Simulation summary

methylated amorphous SiO2 as a model for SiOCH, with 2.8 Si–CH3 nm⁻² and 1.4 OH nm⁻², reaction RuCpEt(CO)2 → Ru(C5H5)Et(CO)* + CO (RuCpEt(CO)2 = dicarbonyl(cyclopentadienyl)(ethyl)ruthenium) at a full inhibitor layer of acetic acid (bound by AcOH + OH* → C2H3O2* + H2O; 0.7 per nm²), supercell area 1.45 nm², p_gas = 10 Pa
functional: transition-state theory on HSE06-D3(BJ)//r2SCAN+rVV10
remark: not checked against measurements; from a constrained structure, not a true saddle; one patch of a glass that a learned potential made; the slab may have a lower form; with estimated vibrations
log₁₀ of the net reaction rate per surface site (s⁻¹) at 150 °C, side reactions ignored: -21.9
log₁₀ of the net reaction rate per surface site (s⁻¹) at 250 °C, side reactions ignored: -18.0
log₁₀ of the net reaction rate per surface site (s⁻¹) at 350 °C, side reactions ignored: -15.4